Calculated properties

Crystal	Symmetry	System	Theory	Remark	Result
rock-salt ZrN	Fm-3m	single nickel impurity atom	DFT (r2SCAN)	it replaces N	heat of solution at saturation 1.63 eV; change of volume 10.1 Å³ per solute atom
PbAc2Br2	R-3m	-	hybrid DFT (HSE06)	-	computed layer band gap 0.82 eV
GaN	-	Al_{Ga}–F_{N} pair	hybrid DFT (HSE06)	shallow levels aren't counted	highest stable charge 2 e; lowest stable charge 0 e
Ag3CrF7	Cm	-	r²SCAN+U	-	nearest neighbours (Cr–F) 1.89 Å; nearest neighbours (Ag–F) 2.11 Å